According to HSE06 on r2SCAN geometries, an In atom (bonded to 6 O; 3.40 Å from the defect) at an O vacancy holding one H (charge -1; as H on metal; the missing O was bonded to 3 Ga; nearest metals Ga at 1.9 Å, Ga at 2.4 Å, Ga at 2.5 Å, Ga at 2.7 Å and Zn at 3.4 Å) in amorphous InGaZnO4 quenched at 3 K/ps (remark: such values missed their lab check, which had only other elements; a learned potential made the glass; it may ionize in a larger cell; metals trap two of the electrons, and in HSE06 such forms are almost never as stable as charge +1) has a ¹¹⁵In nuclear quadrupole coupling constant (C_Q) of -227 MHz.